Calculated properties

Formula & Symmetry & Case & Method & Remark & Result \\
\hline
Si4O5N2/Si(001) interface & - & Si dangling bond (backed by three Si, a model of the Pb1 centre) with added Cl near the interface, depth in Si = 1.1 Å, relative to interface 2 & DFT-HSE06 & one site in one model; the site was built around H, so may be tight; a lower structure may be missing; not checked against measurements & defect passivation energy with chemical potentials set by Cl2 molecules (Fermi energy at Si midgap, negative if exothermic) -1.26 eV; HCl passivation energy E_pass with 1/2 H2 evolved (EF = Ev + Eg/2 of Si, exothermic if negative) -0.28 eV \\
monoclinic (P21/c) ZrO2 with Lu on 3.12% of the cation sites and Nb on 3.12% of the cation sites & - & stress-free, one quasi-random Zr30LuNbO64 cell & r2SCAN+rVV10 & not checked against measurements & energy relative to the polar orthorhombic Pca2_1 phase -32.7 meV per formula unit \\
RuO2(ads) on RuAl(100) with Al termination & - & - & rev-vdW-DF2 & - & adsorption zero-point energy difference, adsorbed minus free state 0.05 eV; net Bader charge of the adsorbate -2.49 e; work function shift on adsorption at 1 adsorbate per 1.07 nm² 0.96 eV; highest adsorbate normal-mode frequency (harmonic approximation) 625 1/cm \\
cleavage of the CF3CO2–CF3CO bond in gas-phase (CF3CO)2O & - & parent molecule: trifluoroacetic anhydride & ωB97M-V//ωB97X-D3(BJ) & not checked against measurements & BDE at 0 K 3.93 eV \\
amorphous Ga-Zn oxide (Ga:Zn = 5:1) & - & Ga atom (bonded to 5 O; 2.39 Å from the defect) at interstitial H (charge +1; as a hydroxyl; nearest metals Ga at 2.3 Å, Ga at 2.4 Å, Zn at 2.4 Å, Ga at 2.7 Å and Ga at 2.8 Å) & HSE06 on r2SCAN geometries & such values missed their lab check; a learned potential made the glass & C_Q(⁷¹Ga) -22.3 MHz \\
amorphous In-Ga-Zn-O (In:Ga:Zn = 5:1:6) & - & O atom (neighbours Ga at 1.85 Å (which has 4 O), Zn at 2.03 Å (4 O), In at 2.12 Å (5 O); 3.22 Å from the defect) at an O vacancy (charge 0; the missing O was bonded to 3 In; nearest metals In at 1.3 Å, In at 2.2 Å, In at 3.0 Å, Zn at 3.3 Å and In at 3.3 Å) & LAK ΔSCF on r2SCAN geometries & not checked against measurements; a learned potential made the glass; includes a lasting rearrangement of the glass & O 1s BE shift vs. mean O BE of the defect-free film -0.05 eV \\
gas-phase reaction SiMe3(NMe2) + H2O → SiMe3(OH) + HNMe2 & - & - & CCSD(T)//PBE0-D3(BJ) & not checked against measurements & heat of reaction at 298 K (ΔH, negative if exothermic) -43.4 kJ mol⁻¹ \\
fluorite-type CoSi2 & Fm-3m & Au on Co's site next to a vacancy of Co, in the lowest form on its migration path & RPBE & not checked against measurements & lowest principal value of the force dipole tensor (positive when it dilates the crystal) 5.6 eV; second-largest principal component of the elastic dipole tensor (positive if the defect expands the lattice) 8.0 eV; largest eigenvalue of the defect force-dipole tensor (positive when the defect expands the lattice) 8.8 eV \\
D1a WNi4 & - & r2SCAN-relaxed structure & DFT-HSE06 & - & ρ₀λ product along a (constant mean free path approximation) 15.9 ×10⁻¹⁶ Ω m²; ρ₀λ product along c (constant mean free path approximation) 7.89 ×10⁻¹⁶ Ω m²; product of bulk resistivity and electron mean free path ρ0λ (constant λ, conductivity averaged over directions) 11.9 ×10⁻¹⁶ Ω m² \\
surface-hydroxylated anatase TiO2(001) (4.7 OH_t/nm²) & - & Si atom (bonded to N and 3 C) of intact adsorbed SiMe3(NMe2), surface coverage 0.78 nm⁻² & r2SCAN on r2SCAN+rVV10 geometries & the real surface's full reconstruction is left out; at best metastable, as a reacted form is lower & ground-state QTAIM charge of Si 2.84 e; Q_Bader of Si (final state, incl. core-hole charge) 2.05 e; extra electrons in the adsorbate's Bader volumes with the core hole relative to the ground state (overestimate of charge transfer) 0.13 \\
Al–N bond-breaking reaction with two HF in aqueous etching of AlN, modeled by the Al(OH)2(H2O)-NHAl(OH)2(H2O) cluster & - & 3 more waters included explicitly, 1 mol dm⁻³ etchant with its components already associated, metal first takes up the new ligand & ωB97M-V/C-PCM//B3LYP-D4 & this method missed its lab check; the change with temperature is unreliable; rough, as its top isn't a saddle; the metal has fewer neighbors than in many solids, so may react far more easily than its film; the metal may hold too few waters; ωB97M-V's barriers on metals are below measured ones; forms with a further bridge, which can be much lower, were left out & decadic logarithm of the Eyring–Polanyi rate per bond in s⁻¹ at 80 °C with the pre-formed etchant complex at 1 mol dm⁻³ 4.7 \\
Zr5Pd9P7 & Amm2, #38 & DFT-r2SCAN optimised structure, a0 < c0 < b0 & LAK + Boltzmann transport with a constant relaxation time & the same calculation in r2SCAN missed its lab check on Hall coefficients for a constant mean free path; a component's sign depends on the scattering that is assumed & initial slope dρ_H/dB of the ordinary Hall resistivity for B ∥ a at 295 K (negative if electron-like) -1.11 ×10⁻¹⁰ m³/C; ordinary Hall effect (OHE) coefficient in a weak b-axis magnetic field at 295 K (negative for electrons) -4.44 ×10⁻¹⁰ m³/C; 295 K low-field ordinary Hall coefficient (B along c, electrons negative, holes positive) 51.9 ×10⁻¹⁰ m³/C; orientationally averaged weak-field ordinary Hall coefficient at 295 K 15.4 ×10⁻¹⁰ m³/C \\
wurtzite AlN & P63mc & As on Al's site & DD-RSH-CAM & - & minimum As–N interatomic distance in charge state -4 2.06 Å; off-centre displacement of the As atom at charge -4 0.73 Å \\
gas-phase dissociation FeCp(OH) → Fe(OH) + Cp & - & - & r2SCAN-D4//ωB97X-D3(BJ) & not checked against measurements; a ground state's spin is unsure & BDE at 0 K 3.60 eV \\
c-Si & - & N at a substitutional site (N_Si), defects of charge +1 at 1×10²⁰ cm⁻³, 300 K, single-mode relaxation time approximation, no scattering by free electrons or holes & HSE06 (partly with r2SCAN force constants) + T-matrix and Boltzmann transport & the same calculation in r2SCAN missed its lab check on dopants that give free carriers & frequency below which phonons carry 50% of the heat 1.9 THz; phonon mean free path (MFP) at which cumulative κ reaches 50% of the total 1300 nm \\
Cu at the Σ3 (112)[1-10] CTB in BCC Mo & - & number of solute atoms per unit GB area = 1.37 nm⁻² & DFT-PBEsol & the same calculation in r2SCAN missed its lab check & minimum segregation energy over all sites, relative to the most stable bulk Mo site (negative if bound) -0.29 eV \\
bare (0001) facet of β-phase Si3N4 & - & band of the antisymmetric Si-N stretch of N bonded to Hf and two Si (3 modes per cell) at the reacting site after the step HfCl4 → HfCl3* + Cl*, cell covering 1.5 square nanometres & r2SCAN+rVV10 & not checked against measurements; the product may have lower forms & per-cell infrared absorption intensity for light polarized normal to the surface 53 km/mol \\
amorphous In-Ga-Zn-O (In:Ga:Zn = 4:1:1) & - & In atom (neighbours O at 2.11, 2.17, 2.25, 2.25 and 2.38 Å; H at 1.87 Å; nearest metal In at 3.23 Å; 1.8 Å from the defect) at an O vacancy holding one H (charge -1; as H on metal; the missing O was bonded to 4 In; nearest metals In at 1.8 Å, In at 2.0 Å, In at 2.6 Å, In at 2.8 Å and In at 3.4 Å) & DFT-r2SCAN & such values missed their lab check, which had only other elements; a learned potential made the glass; it may ionize in a larger cell; metals trap two of the electrons, and in HSE06 such forms are almost never as stable as charge +1 & ¹¹⁵In quadrupole coupling C_Q (eQV_zz/h) -251 MHz; quadrupole asymmetry parameter η 0.12 \\
bare W(110) slab & - & reaction HfCp(NMe2)3 → C11H22HfN3* + H* (by C-H scission; HfCp(NMe2)3 = (cyclopentadienyl)tris(dimethylamido)hafnium) at a full inhibitor layer of trimethoxy(phenyl)silane (bound by SiPh(OMe)3 → SiC9H13O3* + ½ H2; 1.3 per nm²), cell footprint 1.48 nm² & optB88-vdW//r2SCAN+rVV10 & not checked against measurements; other bonds change too & reaction energy from the separated reactants to the adsorbed products -1.57 eV \\
MFM capacitor at V = 0 (film: Pca21 Hf0.5Zr0.5O2 (001), both electrodes: Mo (110)) & - & bcc molybdenum constrained to the film's in-plane cell, ordered alloy 8 cationic layers thick, one domain, sharp interfaces, 1/2 surplus hydrogen per outer-layer cation on the top-electrode side, polarization defined against cubic fluorite and pointing to that side & r2SCAN+rVV10 & the same calculation in HSE06 missed its lab check & electron injection barrier at the electrode from which the polarization points away 1.70 eV; Φn (P pointing toward the interface) 1.82 eV; p-type SBH (polarization away from the interface) 2.91 eV; p-type SBH (polarization into the interface) 2.79 eV \\
planar-constrained hexagonal h-Al0.67Sc0.33N with 8.33% of the cations replaced by In & - & zero external stress, random alloy modelled by one Al28Sc16In4N48 SQS & DFT (LDA) & not checked against measurements & lattice parameter a 3.444 Å; unit-cell dimension along the c axis 4.291 Å \\
bare Cu2O(111) & - & ordered monolayer of the phosphonic acid C4H11O3P (R-PO(OH)2 → RPO3H* + H*, R = butyl, H* on a surface anion), 3.23 molecules per nm², 1 per cell & optB88-vdW on rev-vdW-DF2 geometries & this kind of calculation missed its lab check; such changes were mostly too negative; a non-stoichiometric surface may be more stable; includes a rearrangement of the surface & WF shift vs. uncoated substrate (flat-band vacuum-level step) -0.89 eV \\
hydrogen-covered silicon (001) 2×1 surface & - & reaction GeH2(g) + H* → GeH3* (insertion in a surface bond) at a surface Ge atom next to Si, cell cross-section 2.36 nm² parallel to the surface & r2SCAN+rVV10 & not checked against measurements & Ea (relative to the adsorbed state) 0.15 eV; relative energy of the transition state (zero = separated reactants) -0.92 eV; ΔE‡_rev 1.47 eV \\
Os2Al3 & I4/mmm, #139 & off-center N on Al's site, Al 4e site & RPBE + defect scattering theory & not checked against measurements; spin-orbit coupling would change it; another form has nearly the same energy & isotropic average of the dilute-limit defect resistivity per at.% 32.0 μΩ cm per at.% \\